First-principles data

According to SevenNet-0 (machine-learned potential), MgGeN2 (space group I-42d) has a lowest zone-center optical phonon frequency (negative if imaginary) of 233.3 cm^-1.
According to PET-MAD-S 1.6+D3(BJ) (machine-learned potential), ordered In0.6Al0.4As (space group #44) has a lowest zone-center optical phonon frequency (negative if imaginary) of 49.02 cm^-1, a lattice thermal conductivity at 300 K, averaged over x, y and z of 15.64 W/m·K and an isotropic average of the lattice thermal conductivity tensor at 300 K in the absence of isotopic disorder of 15.66 W/m·K.